| Crystal | Symmetry | Case | Method | Remark | Result |
|---|---|---|---|---|---|
| HfZrO4 | Pc | H-Sc pair (H_i–Sc_Hf), an ordered alloy | HSE06 hybrid DFT | - | transition level ε(+/0) measured from the VBM 0.53 eV; transition level ε(+/0) measured down from the CBM 5.05 eV; transition level ε(0/2−) measured from the VBM 4.22 eV; transition level ε(0/2−) measured down from the CBM 1.37 eV |
| SrCu2O2 | I41/amd | interstitial Sr (Sr_i) | r2SCAN with HSE06 band edges | further charges may be stable | transition level ε(2+/+) measured from the VBM 2.50 eV; transition level ε(2+/+) measured down from the CBM 0.69 eV; transition level ε(+/0) measured from the VBM 2.66 eV; transition level ε(+/0) measured down from the CBM 0.53 eV |
| β-AgVO3 | Cm | Sr substituting for Ag (Sr_Ag), site 2a at 0.3 0 0.91 | r2SCAN with HSE06 band edges | further charges may be stable | free-to-bound emission linewidth at room temperature (hole capture in charge state 0) 0.38 eV |
| perovskite NaUO3 (100) | - | terminated by 2 O, with NaO beneath | r2SCAN+U | - | μ_loc (topmost U atoms) 0.81 μB |
| MgHg2S3 (100) | Cmc21 | HgS-terminated, with MgS beneath, from the bulk band edges | HSE06 hybrid DFT | - | EA 4.7 eV |
| SmPdSb (0001) | P63/mmc | terminated by a half layer of Sm, with PdSb beneath | r2SCAN meta-GGA | - | direction-averaged surface stress (tensile positive) -0.4 N/m |
| TmCuSi (0001) | P63/mmc | terminated by a half layer of Tm, with CuSi beneath | r2SCAN meta-GGA | - | vacuum work function 2.2 eV |
| Cr3GeN | P-421m | neutral Cr vacancy defect (Vac_Cr), site 4e at 0.21 0.71 0.43, Cr-rich | r2SCAN meta-GGA | - | ΔEf without atomic relaxation 0.92 eV; change in net magnetic moment 3.3 μB |